{"formula": "aminated (001) surface of monoclinic HfO2 with 3.8 bridging NH2 and 3.8 bridging OH groups per nm²", "case": "Cl atom (bonded to Cl; accepting an H bond from N) of intact adsorbed Cl2, surface coverage 0.95 nm⁻²", "xc": "PBEsol ΔSCF on r2SCAN+rVV10 geometries", "remark": "its lab check passed, but had no case like this; the surface is metastable, as it has a lower form; at best metastable, as a reacted form is lower; a bond of the surface opens", "core-level Cl 2p3/2 binding energy (from the vacuum level of the adsorbate-free surface, calibrated to one measured line) [eV]": 202.04}